WTiO$_4$ in #109, +2.4% equibiaxial strain in (001), other strain components zero by r²SCAN -> mean distance to the nearest neighbour 1.986 Å, shortest distance from Ti to its first shell of neighbours 1.980 Å, longest distance from Ti to its first shell of neighbours 2.137 Å
AgSeO3 in P2_1/m, #11, on the lattice of AgTeO3 by GGA-PBEsol -> mean distance to the nearest neighbour 1.897 Å, mean distance from the Se site to its first shell of neighbours 1.863 Å
ScNbO$_4$ in #115, with the lattice vectors of YNbO$_4$ by r²SCAN -> mean distance to the nearest neighbour 2.028 Å, mean distance from the Sc site to its 4 nearest neighbours 2.075 Å
ordered Ga$_{0.8}$Al$_{0.2}$Sb in #8, +1.6% equibiaxial strain in (11$\bar{2}$0), other strain components zero by r²SCAN -> mean distance to the nearest neighbour 2.682 Å, shortest distance from Ga to its first shell of neighbours 2.681 Å, longest distance from Ga to its first shell of neighbours 2.698 Å
Al$_4$InGaP$_4$As$_2$ in #8, uniaxial ε_[001] = +4.5%, ε$_⊥$ = 0 by r²SCAN -> mean distance to the nearest neighbour 2.421 Å, shortest distance from Al to its first shell of neighbours 2.371 Å, longest distance from Al to its first shell of neighbours 2.551 Å
HfWO$_4$ in #129, +2% equibiaxial strain in (001), other strain components zero by r²SCAN -> mean distance to the nearest neighbour 2.177 Å, shortest distance from O to its first shell of neighbours 2.163 Å, longest distance from O to its first shell of neighbours 2.559 Å
ordered Sc$_{0.5}$Al$_{0.5}$N in #12, with the lattice vectors of GaAlN$_2$ by GGA-PBEsol -> mean distance to the nearest neighbour 2.028 Å, mean distance from the Sc site to its 6 nearest neighbours 2.108 Å
La$_2$PdPtAl$_2$N$_2$ in #11, with the lattice vectors of La$_2$PdPtGa$_2$N$_2$ by r²SCAN -> mean distance to the nearest neighbour 2.160 Å, mean distance from the Al site to its first shell of neighbours 1.879 Å
Ag$_2$MnSiS$_4$ in #121, up-up-down magnetic order by GGA-PBEsol -> mean distance to the nearest neighbour 2.263 Å
InAlS$_2$Se in #36, +3% equibiaxial strain in (010), other strain components zero by HSE06+D3 -> mean distance to the nearest neighbour 2.357 Å, shortest distance from Al to its first shell of neighbours 2.241 Å, longest distance from Al to its first shell of neighbours 2.437 Å
V4CrSe4 in I4/m, on the lattice of V4CrTe4 by r²SCAN -> mean distance to the nearest neighbour 2.475 Å, mean distance from the Se site to its 6 nearest neighbours 2.717 Å
GdHgGa in #194, uniaxial ε_[1$\bar{1}$00] = +2%, ε$_⊥$ = 0 by GGA-PBEsol -> mean distance to the nearest neighbour 2.857 Å, shortest distance from Ga to its first shell of neighbours 2.680 Å, longest distance from Ga to its first shell of neighbours 2.709 Å